{"formula": "orthorhombic ordered Si₀.₅Sn₀.₅", "sg": "Ama2, no. 40", "case": "(100) surface plane, 8.4 Å film, hydrogen-capped", "xc": "GGA-PBEsol", "calculated smallest direct gap [eV]": 0.991}
{"formula": "B3NP2", "sg": "Imm2", "case": "neutral O interstitial, 30-atom cell", "xc": "GFN1-xTB (tight binding)", "calculated gap between filled and empty levels [eV]": 0.824}
{"formula": "rhombohedral lithium aluminide", "sg": "R3̄m, no. 166", "case": "under +2% of biaxial strain in the (111) plane", "xc": "GGA-PBEsol", "lattice constant a [Å]": 4.558, "lattice constant c [Å]": 10.88}
{"formula": "orthorhombic Cu₃TaSe₂S₂", "sg": "Cmm2, no. 35", "xc": "GGA-PBEsol", "mean distance from Se to its 4 nearest neighbours [Å]": 2.453}
{"formula": "cubic cesium chloride", "sg": "Pm3̄m, no. 221", "xc": "PBE+D3(BJ)", "shear modulus (Hill average) [GPa]": 10.10, "Young's modulus (Hill average) [GPa]": 25.26, "elastic constant C11 [GPa]": 36.53, "elastic constant C12 [GPa]": 7.02, "elastic constant C44 [GPa]": 7.81, "Poisson's ratio (Hill average)": 0.250, "observed": "shear modulus = 9.91 GPa (CsCl structure, polycrystal, 298 K, Voigt-Reuss-Hill average of single-crystal constants, from single-crystal elastic constants), Young's modulus = 25 GPa (cubic, 293 K, polycrystal average from single-crystal data), C11 = 36.44 GPa (single crystal, 298 K), C12 = 9.2 GPa (single crystal, 293 K, ultrasonic), C44 = 8.07 GPa (cubic, single crystal, 298 K), Poisson's ratio = 0.27 (cubic, polycrystal, 293 K)"}
{"formula": "rhombohedral ordered In₀.₅Ga₀.₅P₀.₅Sb₀.₅", "sg": "R3m, no. 160", "case": "(112̄0) surface plane, 4.2 Å film", "xc": "GGA-PBEsol", "ionization energy [eV]": 5.11}
{"formula": "PtPdSi2", "sg": "P21/m", "case": "neutral Pd interstitial, under -3% of biaxial strain in the (010) plane (on the ordered crystal's own axes), 32-atom cell, from the pure elements", "xc": "PET-OMat-S (machine-learned potential)", "formation energy [eV]": 1.98}
{"formula": "GaAl₂Sb₃", "case": "slab cut parallel to the (112̄0) plane, about 9 Å thick ({110} on the underlying cubic axes), with Bi for the outermost Sb", "xc": "GGA-PBEsol", "ionization energy [eV]": 4.33}
{"formula": "monoclinic CaH₄CdO₄", "sg": "P2/m, no. 10", "xc": "DFT-LDA", "remark": "doubtful", "hole mass (harmonic mean over directions) [m_e]": 1.180}
{"formula": "cadmium sulfide", "case": "slab cut parallel to the (110) plane, about 10 Å thick, with Te for the outermost S", "xc": "GGA-PBE", "electron affinity [eV]": 3.95}
{"formula": "monoclinic AuAg₃", "sg": "C2/m, no. 12", "case": "(001) surface plane, 4.9 Å film", "xc": "EAM (force field)", "surface energy [J/m²]": 1.14}
{"formula": "Zr2CN", "sg": "R-3m", "xc": "GGA-PBEsol", "lattice constant a [Å]": 3.262, "lattice constant c [Å]": 15.99}
{"formula": "monoclinic BiSbSeTe₂", "sg": "P2₁/m, no. 11", "xc": "PBE+D3", "calculated band gap [eV]": 0.15}
{"formula": "orthorhombic CsBaI₃", "sg": "Pnma, no. 62", "case": "(010) surface plane, 10.5 Å film", "xc": "GGA-PBEsol", "surface energy [J/m²]": 0.19}
{"formula": "CuPt-ordered InGaAs2", "sg": "R3m", "case": "S substituting for As (next to 1 Ga and 3 In), 1 in 14", "xc": "GGA-PBE", "remark": "doubtful: it includes the strain energy of another functional's geometry", "substitution energy [eV]": -0.66}
{"formula": "rhombohedral TiMn₂B₆", "sg": "R3̄m, no. 166", "case": "neutral Hᵢ center, 36-atom cell, from the pure elements", "xc": "r²SCAN", "remark": "doubtful: it includes the strain energy of another functional's geometry", "formation energy [eV]": 1.94}